Computed values

At the DFT (r2SCAN) level, a molybdenum-for-iron substitution (next to 3 Fe, 3 Ga and 6 Mn) in Fe5Ga2Mn5 [C2/m, No. 12] (with 6.67% molybdenum) (remark: doubtful) shows an average DOS within approximately ±0.4 eV of the Fermi level of 0.844 states/eV per atom, a spin polarisation in the vicinity of the Fermi level of -13.62 %, a net spin magnetic moment per cell of 77.19 μ_B and a maximum local spin moment of 3.149 μ_B.

According to hybrid DFT (HSE06), a zirconium-for-niobium substitution in GeNb2 [I4/mcm, No. 140] (1 in every 16 substituted) has an average DOS within approximately ±0.4 eV of the Fermi level of 0.527 states/eV per atom.

At the optB88-vdW level, a neutral Nb vacancy in Ti2NbB4 [Immm] (35-atom cell) shows an average DOS within approximately ±0.4 eV of the Fermi level of 0.425 states/eV per atom.

According to r²SCAN+SOC, Cu substituting for Ti in TiS [P63/mmc] (1 in 18) (remark: doubtful: it includes the strain energy of another functional's geometry) has a ΔE_sub of 2.57 eV.

According to DFT (PBEsol), As substituting for Ni in NiTa2O6 [P42/mnm] (1 in 4) has a net spin magnetic moment per cell of 5 μ_B and a maximum local spin moment of 1.401 μ_B.

According to SevenNet-0+D3(BJ) (machine-learned potential), wolframite-type GaTaO4 [P2/c] has a bulk modulus K of 194 GPa.

According to DFT (PBEsol), a zinc-for-magnesium substitution in BaCa2Mg2Sn2 [R-3m, No. 166] (1 in every 8 substituted) has an average DOS within approximately ±0.4 eV of the Fermi level of 0.255 states/eV per atom.

According to PET-OMAD-S (machine-learned potential), Ga2InTe4 [I-42m, No. 121] (remark: doubtful: it relaxed to a cell whose proportions differ from the given one's by over 8%; without LO-TO splitting) has a highest-frequency Γ mode without LO–TO splitting of 188 cm⁻¹.

According to v2-sregTM, a titanium-for-calcium substitution in AsCaNNi [P4/nmm, No. 129] (1 in every 8 substituted) has an average DOS within approximately ±0.4 eV of the Fermi level of 0.373 states/eV per atom.

According to DFT (r2SCAN), IrSnY [Pnma, No. 62] has an enthalpy of formation of -0.92 eV atom⁻¹.

At the DFT (r2SCAN) level, a magnesium-for-zinc substitution in WZn6 [Fm-3m, No. 225] (1 in every 24 substituted) shows a ΔE_sub of 0.30 eV.

According to DFT (r2SCAN), a neutral silicon monovacancy (next to 2 Ge and 2 Si) in Ge5Si3 [P-4m2, No. 115] (32-atom simulation cell, Ge-rich chemical potentials) has an E_form of 3.20 eV.

At the r²SCAN-L level, a neutral zinc monovacancy (next to 1 Se and 3 Te) in CdSe2TeZn2 [P3m1, No. 156] (supercell size: 24 atoms, reference: pure elements) (remark: doubtful: it includes the strain energy of another functional's geometry) shows an E_form of 2.50 eV.

At the hybrid DFT (HSE06) level, the Rh5W(010) surface [Amm2, No. 38] (5.4 Å thick film) (remark: doubtful: it includes the strain energy of another functional's geometry) shows a surface energy γ of 2.84 J/m^2.

At the SevenNet-0 (machine-learned potential) level, As4CaCu8 [I4/m, No. 87] shows a bulk modulus K of 65 GPa.

At the DFT (r2SCAN) level, the niobium digermanide(0001) surface [P6_422, No. 181] (9.0 Å thick film) shows a mean nearest-neighbour (NN) spacing of 2.611 angstrom, a z_max − z_min of the slab's atomic positions of 7.060 angstrom and a minimum nearest-neighbour distance of 2.575 angstrom.

At the HSEsol level, a film, in (001) orientation, of Cu2Pt (about 11 Å thick, with iron in place of the outermost copper) shows a vacuum work function of 4.87 eV.

At the DFT (PBEsol) level, a neutral oxygen monovacancy (1-fold site) in Bi3O7Si [P6_3, No. 173] (supercell size: 44 atoms, reference: pure elements) shows an E_form of 2.20 eV.

At the v2-sregTM level, the CN2VW2(11-20) surface [P-6m2, No. 187] (8.5 Å thick film) shows a vacuum work function of 4.76 eV.

According to PET-OMat-S (machine-learned potential), MnPtNi4 [P2/m] has a Hill shear modulus of 88.27 GPa, a VRH-averaged elastic modulus E of 224.5 GPa, a Poisson's ratio from the Hill-averaged bulk and shear moduli of 0.272, a polycrystalline longitudinal elastic wave velocity v_l of 5.025 km/s, a v_t (polycrystal) of 2.814 km/s and a Debye temperature from elastic constants of 406.9 K.

According to HISS, Mg5Zn3 [P6_3/mcm, No. 193] has an average DOS within approximately ±0.4 eV of the Fermi level of 0.287 states/eV per atom.

According to r²SCAN+D4, LaAg6Al6 [C2/m] has an average DOS within approximately ±0.4 eV of the Fermi level of 0.294 states/eV per atom.

According to r²SCAN+D3(BJ)-ATM, a fluorine-for-oxygen substitution (4-fold site) in MoN2Na4O2 [P-1, No. 2] (1 in every 8 substituted) (remark: doubtful: it includes the strain energy of another functional's geometry) has a ΔE_sub of 0.35 eV.

At the DFT (PBEsol) level, HfLaN3Nb [P2_1/m, No. 11] shows a Debye temperature from elastic constants of 505.7 K.

At the DFT (PBEsol) level, the LaMg2Pt(010) surface [Cmcm, No. 63] (5.2 Å thick film) shows a surface energy γ of 0.90 J/m^2.

According to SevenNet-0 (machine-learned potential), B6CrV2 [P6/mmm, No. 191] (remark: without LO-TO splitting) has a highest-frequency Γ mode without LO–TO splitting of 929 cm⁻¹.

According to DD-RSH-CAM, a zirconium-for-vanadium substitution in wolframite-type indium vanadate (1 in every 4 substituted) has a calculated widest band gap in the vicinity of the Fermi level of 2.747 eV, a calculated E_LUMO − E_HOMO of 2.747 eV, a net spin magnetic moment per cell of 1 μ_B and a maximum local spin moment of 0.534 μ_B.

According to DFT (PBEsol), the HgN2(010) surface [C2/m, No. 12] (8.7 Å thick film) (remark: doubtful) has a z_max − z_min of the slab's atomic positions of 9.083 angstrom.

According to LAK, Ti3ZrO [Pm-3m] has an average DOS within approximately ±0.4 eV of the Fermi level of 0.747 states/eV per atom.

At the PET-MAD-S 1.6+D3(BJ) (machine-learned potential) level, the Ag2RaSe4Si(001) surface [I222, No. 23] (12.5 Å thick film) (remark: doubtful) shows a surface energy γ of 0.47 J/m^2.

At the DD-r²SCANH level, SrHfO3 [P4/mbm] shows a median optical transition energy E_med of 11.61 eV.

At the DFT-LDA level, an antimony-for-silver substitution in wurtzite-stannite Ag2HgSe4Sn (1 in every 8 substituted) shows a calculated widest band gap in the vicinity of the Fermi level of 0.356 eV and a calculated E_LUMO − E_HOMO of 0.356 eV.